Simulation summary

## Si: silicon with 2 N and 1 H added, in charge state +1, structure 016200
PBEsol results
energy from the start: -0.96 eV